Computed values

With rev-vdW-DF2, we obtain for ordered CsYS₁.₅Te₀.₅ (#156) a mh* (harmonic average over directions) of 0.465 mₑ.
Calculations on CsScSTe (#160) with hybrid DFT (HSE06) yield a calculated Eg of 1.46 eV.
With hybrid DFT (HSE06), we obtain for Zr2VCN (C2) a D(E) averaged from about 0.2 eV below to about 0.2 eV above EF of 0.274 states/eV per atom.
Calculations on LaRuSn₃ (#107) with revTPSS yield a D(E) averaged from about 0.2 eV below to about 0.2 eV above EF of 0.397 states/eV per atom.
Calculations on TiMoC₂ (#160) with hybrid DFT (HSE06) yield a calculated Eg of 0.00 eV.
With hybrid DFT (HSE06), we obtain for TiNbSi₂As₂ (#99) a lowest Γ-point phonon frequency excluding acoustic modes (imaginary reported as negative) of 117.2 cm^-1.
Calculations on La2RhPtGa6 (Amm2) with HISS yield a calculated Eg of 0.00 eV.
Calculations on BaPtTeO₆ (#149) with r²SCAN+D3(BJ) yield an ε(0) of 9.2.
Calculations on SmOsGe₃ (#107) (on the lattice of LaOsGe3) with hybrid DFT (HSE06) yield a magnetization M of 1.14 μB per atom.
With DFT-PBEsol, we obtain for CuHg₂GaSe₄ (#82) a stiffness matrix element C44 of 29.33 GPa, a Poisson's ratio νH in the Hill approximation of 0.345, an isotropic aggregate VP of 3.513 km s⁻¹, a S-wave velocity of the polycrystalline material of 1.708 km s⁻¹ and a θD^el of 195.7 K.
Calculations on Ga₃B₄P₇ (#119) (at 1.5 GPa) with hybrid DFT (HSE06) yield a calculated Eg of 1.08 eV.
Calculations on TiVC (#129) (on the lattice of TiVN) with PBEsol+DMFT yield a largest long-lived d-shell local moment in the paramagnetic state of 0.329 μ_B, a largest instantaneous d-shell magnetic moment of 1.868 μ_B and a mass enhancement m*/m of 1.333.
Calculations on TiZrVSe₆ (#146) with rVV10 yield a cell volume per atom of 23.1 Å3/atom.
Calculations on Cd₂MnO₃ (#186) with HISS (remark: not the ground state) yield a magnetization M of 0.83 μB per atom.
Calculations on CaMgAl₄ (#216) with DFT-PBEsol yield a K0 of 61 GPa.
Calculations on ordered GaP₀.₅Sb₀.₅ (#122) with DFT (r2SCAN) yield a calculated Eg of 1.23 eV.
With hybrid DFT (HSE06), we obtain for monoclinic NiTi (+2.4% shear strain between [100] and [010]) a D(E) averaged from about 0.2 eV below to about 0.2 eV above EF of 0.267 states/eV per atom, an avg. Fermi velocity vF of 4.038 10⁵ m/s, a total energy per atom referenced to zero strain of 2.435 meV atom⁻¹ and a shearing stress of 2.347 GPa.
With PET-OMAD-S (machine-learned potential), we obtain for ordered Sc₀.₅Al₀.₅N (#12) (+1% uniaxial strain along [100]) a total energy per atom referenced to zero strain of 1.324 meV atom⁻¹ and a uniaxial stress (tension positive) of 4.324 GPa.
Calculations on ordered In₀.₂Ga₀.₈N (#44) with HLE16 yield a calculated minimum direct band gap of 1.799 eV. When In0.2Ga0.8N (alloy, P63mc) is measured, the band gap is 2.4 eV (film, 298 K, n-type, corrected for Fermi energy using interpolated electron mass, resonant Raman scattering).
Calculations on ordered Ga₀.₇₅Al₀.₂₅P₀.₅As₀.₅ (#25) (at 0.5 GPa) with r²SCAN+D3(BJ) yield an ε(0) of 11.4.
With DFT (r2SCAN), we obtain for GaAl4N5 (I4/m) (at 8 GPa) (remark: without LO-TO splitting) an ω_max(Γ) of 745 cm^-1.
With hybrid DFT (HSE06), we obtain for Sr₂CaInN (#123) a D(E) averaged from about 0.2 eV below to about 0.2 eV above EF of 0.673 states/eV per atom.
Calculations on Ru3AgNi2 (P3m1) with DFT-PBEsol yield a D_calc of 11.20 g cm⁻³, an average nearest-neighbor distance of 2.537 angstrom, a length of lattice vector a of 2.671 angstrom, a c-axis lattice parameter of 12.68 angstrom and a mean distance between the silver site and the 12 closest atoms of 2.726 angstrom.
With hybrid DFT (HSE06), we obtain for In4AlP4As (Imm2) (+1.5% biaxial strain in the (010) plane) a cell volume per atom of 25.6 Å3/atom.